According to r2SCAN+rVV10, C6H16B10 [P-1] has an E_form of -0.10 eV atom⁻¹. At the DFT-r2SCAN level, SrPd2Ag3 [P6/mmm] shows a number of 4d electrons per palladium atom in filled states of 9.6, an E_F-referenced center of mass of the occupied Pd 4d partial DOS of -2.14 eV, a number of 4d electrons per silver atom in filled states of 9.9 and an E_F-referenced center of mass of the occupied Ag 4d partial DOS of -4.72 eV. At the DFT-r2SCAN level, Ac5TlAl5 [P-6m2] shows an electronic density of states at the Fermi level N(E_F) of 0.66 per eV per atom. According to DFT-r2SCAN, Al1 Ba1 F1 Si1 [P4/nmm] has a C11 of 101 GPa, a C12 of 33.7 GPa, a C13 of 38.9 GPa, a C33 of 74.1 GPa, a C44 of 35.4 GPa and a C66 of 32.4 GPa. At the r2SCAN+rVV10 level, Sn-119 Mossbauer data on Pu1 S4 Sn1 Tl2 [P2/m] shows a Sn Mössbauer shift δ (w.r.t. CaSnO3 or SnO2) of 3.50 mm/s, a Sn quadrupole splitting of 0.11 mm/s, an electric field gradient V_zz at Sn of -1.22 ×10²¹ V/m² and a η_Q(Sn) of 0.69. According to r2SCAN+rVV10, TlCu2TcCl8 [P-1] has a magnitude of the spin contribution to the copper magnetic moment in the presence of SOC of 0.33 Bohr magnetons and a magnitude of the spin contribution to the technetium magnetic moment in the presence of SOC of 1.95 Bohr magnetons. According to DFT-HSE06, Al1 N1 Nd2 O3 [I4mm] (remark: 4f levels left out) has a computed electronic band gap of 2.03 eV. At the r2SCAN+U level, Fe1 O7 P2 Zn1 [P-1] shows a ratio of bulk to shear moduli (K/G) of 2.32, a longitudinal elastic wave velocity (v_l) of 6.67 km s⁻¹, a sound velocity v_T (shear mode) of 3.49 km s⁻¹, an average sound speed v_avg of 3.90 km s⁻¹, a Debye temperature (Θ_D) of 521 K and a minimum lattice thermal conductivity of 1.5 W/m·K. At the DFT-r2SCAN level, YTiAl4 [F-43m] shows an unscreened free-carrier plasma energy ħω_p of 2.77 eV, an energy of the lowest plasmon mode of 15.33 eV, a total solar absorptance of an opaque surface of 42 %, a visible light transmittance of a 10 nm film of 15 % and an average interband ε₂ between 800 and 2500 nm of 35. According to DFT-r2SCAN, Ta2 W1 [C2/m] has an atomic volume of 17.2 Å³/atom. At the r2SCAN+rVV10 level, C12H8FeN10 [C2/m] shows a C11 of 24.8 GPa, a C12 of 7.3 GPa, a C13 of 15.2 GPa, a C22 of 58.6 GPa, a C23 of 17.9 GPa and a C33 of 40.0 GPa. At the r2SCAN+rVV10 level, C5H7Br2ClN2O [P2_1/c] shows an electron effective mass along a direction 17° from [001] of 2.8 mₑ, a m_n* at 17° to the bc-plane normal of 6.6 mₑ and an electron effective mass along b of 18 mₑ.